W2CoPt [I4/mmm], neutral W antisite on the Pt site, 36-atom host supercell, chemical potentials taken from the elemental phases
functional: r²SCAN
formation energy: 1.7 eV

Sc3Ir2Cu [P4/mmm], neutral Sc-on-Ir antisite, 24-atom cell, from the pure elements
functional: r2SCAN+SOC
formation energy: 3.0 eV

SnSi6 [C2/m], neutral Sn vacancy, 42-atom cell, Sn-rich
functional: HSE06
remark: doubtful: it includes the strain energy of another functional's geometry
formation energy: 3.3 eV

ordered InP0.75As0.25 [Pmm2], neutral missing In atom (next to 2 As and 2 P), 32-atom host supercell, chemical potentials taken from the elemental phases
functional: r²SCAN
formation energy: 4.5 eV

Pb3Se2Te [P-3m1], neutral missing Te atom, 24-atom host supercell, chemical potentials taken from the elemental phases
functional: PBEsol
formation energy: 2.0 eV

Pd5Au2Cu [Pbam], neutral missing Cu atom, 32-atom host supercell, chemical potentials taken from the elemental phases
functional: PBEsol
formation energy: 1.4 eV

GeSi2 [Pmna], neutral Ge interstitial, 24-atom host supercell, Si-rich regime
functional: HSE06
remark: doubtful: it includes the strain energy of another functional's geometry
formation energy: 4.2 eV

TaRuSi [P21/m], neutral Ru-on-Si antisite (next to 3 Ru and 6 Ta), 36-atom cell, from the pure elements
functional: optPBE-vdW
remark: doubtful: it includes the strain energy of another functional's geometry
formation energy: 2.3 eV

ordered Ga0.5Al0.5Sb [P-4m2], neutral Sb antisite on the Ga site (site 2 of 2), 48-atom host supercell, chemical potentials taken from the elemental phases
functional: PBEsol
formation energy: 1.8 eV

LaIn2BiSe4 [P2/m], neutral In vacancy (site 2 of 2), 32-atom cell, from the pure elements
functional: PBEsol
formation energy: 0.4 eV

Ge2Bi3SbTe8 [P1], neutral Te antisite on the Bi site (site 1 of 3), 28-atom host supercell, chemical potentials taken from the elemental phases
functional: r²SCAN
remark: doubtful: it includes the strain energy of another functional's geometry
formation energy: 1.4 eV

BaCa2Ti2H14 [I4/mmm], neutral missing H atom (2-fold site), 38-atom host supercell, chemical potentials taken from the elemental phases
functional: r²SCAN
formation energy: 0.7 eV

Sc4BiTe2Se [P2/m], neutral B interstitial defect, 32-atom host supercell, chemical potentials taken from the elemental phases
functional: PBEsol
formation energy: 2.1 eV

La2CoAl8 [P4/mmm], neutral Al antisite on the La site, 33-atom host supercell, chemical potentials taken from the elemental phases
functional: PET-OMat-S (machine-learned potential)
formation energy: 2.3 eV

Cu5Ge [R32], neutral missing Ge atom, 24-atom host supercell, Cu-rich regime
functional: r²SCAN
remark: doubtful
formation energy: 1.4 eV

Sr2In2Al [C2/m], neutral H interstitial defect, 30-atom host supercell, chemical potentials taken from the elemental phases
functional: PBEsol
formation energy: -0.3 eV